First-principles data

According to DD-r2SCAN, Ga_Si-S_O in alpha-quartz SiO2 (energetically preferred configuration in each charge state) (remark: not checked against measurements) has an Ω_rel at q = 0 of 24.3 Å3.
According to PW6B95-D3(BJ)//ωB97X-D3(BJ), the gas-phase protolysis Si(CH3)3(N(CH3)2) + CH3CH2OH → Si(CH3)2(N(CH3)2)(OCH2CH3) + CH4 (remark: the same calculation in ωB97M-V missed its lab check on activation energies) has a 298 K activation enthalpy for the singlet channel measured from the separated-reactant asymptote of 173.0 kJ mol⁻¹.
According to r2SCAN meta-GGA, an O atom (bonded to 3 In and 1 Zn; to 3 In without the defect; 2.71 Å from the defect) at an O vacancy holding two H (charge 0; as two H on metals; the missing O was bonded to 2 In and 2 Zn; nearest metals Zn at 1.9 Å, In at 2.4 Å, Zn at 2.6 Å, In at 2.8 Å and Zn at 3.0 Å) in amorphous In-Zn oxide (In:Zn = 1:2) (remark: not checked against measurements; a learned potential made the glass; with the core hole its sign may differ) has an initial-state contribution to the O 1s binding energy shift from the average over O atoms in the defect-free film of -0.17 eV and an initial-state chemical shift of the O 1s XPS binding energy from the same atom's defect-free value of -0.02 eV.
At the DD-PBE0 on HSE06 geometries level, C_O-La_Hf in monoclinic HfO2 (charge state +2, total spin 1/2, O site with CN = 3 (avg. O–Hf 2.08 Å), point group ≈ C1) shows a net spin magnetization summed over all C sites of 0.62 electrons, a net spin magnetization summed over all Hf sites of 0.08 electrons, a net spin magnetization summed over all La sites of 0.01 electrons and a net spin magnetization summed over all O sites of 0.28 electrons.
At the r2SCAN+rVV10 level, one Kr atom in amorphous phase of Sc2O3 (at one cell's bottleneck, in a ring of 5 Sc and 5 O atoms, centred 1.29 Å from the nearest atom of the undisturbed glass, closest contact Kr to O 2.54 Å) (remark: a learned potential made the glass; bonds of the glass change; a lower path may be missing) shows a length of the activated jump of 2.3 angstrom, a maximum displacement of any glass atom between the initial and final states of the hop of 2.3 angstrom, a single-jump E_a from the less stable side (coarser settings) of 1.09 eV and an energy barrier for that single jump from its lower-energy side at coarser settings of 1.71 eV.
At the DD-PBE0 on HSE06 geometries level, vanadium incorporated on the Si sublattice in 4H-SiC (4H polytype, charge -1, spin 1, on the quasi-cubic site of Si, about C3v symmetry, nucleus: Si with 4 C at 1.85 to 1.91 Å, 3.05 Å from the atom with the most spin, mean of 3 alike) (remark: the isotropic part lacks core polarization) shows an A_iso(²⁹Si) of -18.3 MHz and a ²⁹Si anisotropic HFCC A_aniso (A∥ = A_iso + 2A_aniso) of -0.86 MHz.
At the r2SCAN meta-GGA level, a Ga atom (neighbours O at 1.83, 1.83 and 1.84 Å; nearest metal Zn at 2.89 Å; 1.68 Å from the defect) with the most spin in its sphere at an O vacancy with one H 2.5 Å away (charge 0; as H on metal; the missing O was bonded to 1 Ga and 2 Zn; the metals nearest to the vacant site are Ga at 1.7 Å, Zn at 1.8 Å, Zn at 2.2 Å, Ga at 3.5 Å and Zn at 3.6 Å) in low-density a-InGaZnO4 (ρ = 5.24 g/cm³) (remark: a learned potential made the glass; this form is never the stable one in HSE06) shows a s-like net spin within the atom's PAW radius of 0.055 electrons, a spin-up minus spin-down p occupancy of the atom's PAW sphere of 0.085 electrons and an on-site d spin population (PAW sphere) of 0.011 electrons.
According to PBE0-D3(BJ)//ωB97X-D3(BJ), the gas-phase dissociative ionization e⁻ + Mg(OH)(Me-amd) → Mg(Me-amd) + OH⁺ + 2 e⁻ (Me-amd: N,N'-dimethylacetamidinato) (remark: not checked against measurements) has a thermodynamic threshold (T = 0 K) of 17.61 eV.
At the r2SCAN meta-GGA level, an In atom (neighbours O at 2.10, 2.12, 2.18, 2.24, 2.26 and 2.44 Å; nearest metal Ga at 3.06 Å; 4.8 Å from the defect) at an O vacancy with one H 3.2 Å away (charge 0; as H on metal; the missing O was bonded to 1 In and 2 Ga; the metals nearest to the vacant site are In at 1.6 Å, Ga at 2.0 Å, Ga at 2.7 Å, Ga at 3.5 Å and In at 3.7 Å) in amorphous ternary oxide containing indium and gallium in a mole ratio of 1 to 1 (remark: a learned potential made the glass; this form is never the stable one in HSE06) shows a s-like net spin within the atom's PAW radius of 0.002 electrons, a spin-up minus spin-down p occupancy of the atom's PAW sphere of 0.001 electrons and an on-site d spin population (PAW sphere) of 0.001 electrons.
According to HSE06 on r2SCAN geometries, an In atom (bonded to 4 O; 3.08 Å from the defect) at an O vacancy (charge 0; the missing O was bonded to 2 In and 1 Ga; nearest metals In at 1.6 Å, Ga at 1.7 Å, In at 2.2 Å, In at 3.1 Å and Zn at 3.5 Å) in amorphous In-Ga-Zn-O (In:Ga:Zn = 3:1:1) (remark: such values missed their lab check, which had only other elements; a learned potential made the glass) has a ¹¹⁵In quadrupole coupling C_Q (eQV_zz/h) of 217 MHz.
According to HSE06 hybrid DFT, Au on C's site in C in Fd-3m (charge +1, spin 1, about C3v symmetry, nucleus: C with 4 C at 1.49 to 1.57 Å, 2.6 Å from the atom with the most spin, mean of 6 alike) has a ¹³C Fermi contact term a of -5.82 MHz, a dipolar ¹³C hyperfine coupling constant T (A∥ = a_iso + 2T) of 0.80 MHz, a spin density integrated over the atom's Voronoi cell of 0.011 electrons, a spin-up minus spin-down s occupation in the atom's PAW sphere of -0.002 electrons and a site-projected net spin of p character (PAW sphere) of -0.005 electrons.
According to r2SCAN meta-GGA, N_Si with additional H near the SiO2/Si(001) interface of model 3 (at a depth of 0.8 Å in amorphous SiO2 from interface 1) (remark: one site in one model; includes a wider rearrangement of the stack; its rebonding leaves an atom further out short of a bond; not checked against measurements) has a binding energy ΔE_b at E_F − E_V(Si) = 0 (reference: H interstitial 8.3 Å into the Si, positive for a bound state) of 1.76 eV, an energy required to move the bound H to an interstitial site 8.3 Å into the Si when the Fermi level lies at mid-gap of Si of 2.26 eV and a BE vs. interstitial H at depth 8.3 Å in Si (E_F at Si CB edge, positive = bound) of 2.09 eV.
At the r2SCAN meta-GGA level, Cl_O-F_i in monoclinic ZrO2 (energetically preferred configuration in each charge state) (remark: the supercell may bias an open shell's anisotropy; not checked against measurements) shows a minimum principal component of the elastic dipole tensor, charge state -1, Fermi level at the valence band maximum (positive for expansion) of 9.6 eV, a P_2 (principal elastic dipole components ordered P_1 ≤ P_2 ≤ P_3, positive = expansive), q = -1, E_F = E_VBM of 13.0 eV and a largest elastic dipole eigenvalue at charge -1, Fermi energy at the valence-band maximum (positive if the lattice expands) of 18.5 eV.
According to RPBE//rev-vdW-DF2, the reaction HfH(cyclo[CCHCHCHCH])Cl* → HfHCl* + cyclo[CCHCHCHCH]* on Hf/N-terminated HfN(100) (remark: DFT didn't follow the whole path) has a forward activation barrier from the adsorbed reactant of 2.48 eV.
According to RPBE ΔSCF on r2SCAN+rVV10 geometries, a C atom (in C6H5S; bonded to H and 2 C, and to Co of the surface; C-C 1.43 to 1.44 Å, C-surface Co 2.32 Å; one of 2 alike) of reacted PhSH (split into C6H5S (on Co) and H (on Co)) on bare Co(0001) slab (θ = 1.19 nm⁻²) (remark: not checked against measurements; other products may be lower) has a core-level C 1s binding-energy shift (relative to C bonded to H and 2 C in gaseous PhSH, C-C 1.39 to 1.40 Å, after adding the adsorbate-free surface's work function) of -0.74 eV.
According to ωB97X-D3(BJ), an intermediate of the gas-phase ligand exchange Hf(N(CH3)2)3Cp + AlH3 → HfH(N(CH3)2)2Cp + AlH2(N(CH3)2) (on the singlet surface, new bonds made with the old ones still present) has a d(Hf–N) for the bond broken by the reaction of 2.27 angstrom, a Hf-N Mayer bond order (bond broken by the reaction) of 0.52, a d(Al–H) for the bond broken by the reaction of 1.66 angstrom, an Al-H Mayer bond order (bond broken by the reaction) of 0.58, a Hf–H separation for the bond created by the reaction of 2.11 angstrom and a Mayer bond order of the Hf–H bond formed in the reaction of 0.36.
According to RPBE, cluster of 3 Mn atoms on Pt(111) (most favorable adsorption geometry found, cluster unreacted with the surface) (remark: the same calculation in r2SCAN+rVV10 missed its lab check) has a −E_form per atom of the adsorbed cluster, relative to isolated adatoms (positive = stable) of -0.06 eV, a ΔE for detaching one adatom to infinite separation on the surface of -0.03 eV and an average binding energy per atom of the supported cluster, free-atom reference (positive = bound) of 3.47 eV.
According to r2SCAN with half a core hole, an O atom (neighbours Ga at 1.86 Å (which has 4 O), Zn at 1.95 Å (4 O), Zn at 1.97 Å (4 O), In at 2.32 Å (6 O)) in amorphous In-Ga-Zn-O (In:Ga:Zn = 1:3:2) (quenched, defect-free, sample ID 7, 1 eV broadening applied, energy calibrant: measured ZnO peak) (remark: not checked against measurements; a learned potential made the glass) has a peak absorption cross section at the oxygen K edge (1st peak out of 3) of 1.30 Mb, an oxygen K-edge photoabsorption cross section at peak 2 of 3 of 1.27 Mb and an oxygen K-edge X-ray absorption cross section at peak 3 of 3 of 0.55 Mb.
At the r2SCAN+rVV10 level, the O2/ZrN(100) adsorption system with a bare substrate (molecular adsorbate, areal density 0.73 nm⁻²) (remark: the program warned about an electronic state) shows a Bader charge on the adsorbate (net, positive for electron loss) of -1.27 e, a Φ(with adsorbate) − Φ(without adsorbate) of 0.64 eV and an absolute Hirshfeld spin moment of the adsorbate of 0.00 μB.
According to PBEsol ΔSCF on r2SCAN+rVV10 geometries, a surface N atom (bonded to 2 H and Al, and to Zn of the adsorbate; donating an H bond to N; level with the adsorbate-free surface's top heavy atom) beside the adsorbed product of the step N-H* + ZnEt2 → N-ZnEt* + C2H6 on AlN(10-10) surface with every topmost Al capped by one NH2 and every topmost N by one H (θ = 1.08 nm⁻²) (remark: its lab check passed, but had no case like this; the product may have lower forms) has an E_B(N 1s) (adsorbate-free surface E_vac = 0, calibrated to one experimental line) of 402.48 eV and a ΔBE(N 1s) vs. the substrate peak of 1.53 eV.
At the HISS level, Zr_Ga-V_Ga in monoclinic Ga2O3 (first Ga site 4-coordinate by O, mean 1.84 Å, second Ga site 4-coordinate by O, mean 1.84 Å, spin-only moments 2 μB (charge +2) and 1 μB (charge +1)) (remark: the same atoms are lower as another defect; one charge is never the lowest (negative U); the pair isn't bound at some charges; the carrier changes its orbital on the way; one vibration describes it poorly; such barriers missed their lab check, and real ones can be far lower) shows a classical electron-capture energy barrier from the crossing of the configuration-coordinate curves, initial charge +2 of 0.14 eV and a Marcus activation energy for electron capture by the defect in charge state +2 of 0.21 eV.
According to binary-encounter-Bethe (BEB) theory on G0W0 levels//ωB97X-D3(BJ), gaseous Mg(O2CH) (name: (formato)magnesium) (remark: not checked against measurements) has a k_ion (Maxwellian electrons, k_BT = 2 eV) of 7.1e-16 m³/s, a k_ion (Maxwellian electrons, k_BT = 3 eV) of 3.5e-15 m³/s, a k_ion (Maxwellian electrons, k_BT = 5 eV) of 1.6e-14 m³/s and a k_ion (Maxwellian electrons, k_BT = 10 eV) of 6.4e-14 m³/s.
At the DFT (PBEsol) level, an anatase TiO2/GeO2 (100) superlattice (2 and 2 cation planes in turn, stress-free, space group Pmna, the ideal anatase cell's axes, single domain at 0 K and fixed strain) (remark: the same calculation in r2SCAN+rVV10 missed its lab check) shows a directionally averaged static relative permittivity ε_r of 23.5, a static dielectric constant along the stacking direction of 22.0, a static relative permittivity along the a axis of 22.0, a static permittivity ε_b of 30.0 and a total (ionic + electronic) dielectric constant in the c direction of 18.6.
According to r2SCAN meta-GGA, F diffusion along the coincidence interface between Rh (111) and the N-terminated (0001) face of WC-type TaN (16:13 coincidence cell, rotation angle 13.9°, TaN strained by 1.5% and 1.5%) (remark: this method missed its lab check; an idealized interface) has a substitutional F energy relative to the most stable F site there of 0.10 eV and an E(F_Rh + V_Rh pair) − E(most stable F state there) of 0.00 eV.